Simulation summary

Calculations on a free-standing (001) slab of monoclinic (P21/c) HfO2 with 6 cation layers (biaxially strained by +3%, no adsorbates) with r2SCAN+rVV10 (remark: this method missed its lab check) yield a Δd_1,2/d_bulk (cation layers counted from the surface, average of both surfaces) of 5.4 %, a Δd_2,3/d_bulk (cation layers counted from the surface, average of both surfaces) of 1.8 % and a Δd_3,4/d_bulk (cation layers counted from the surface, average of both surfaces) of 2.2 %.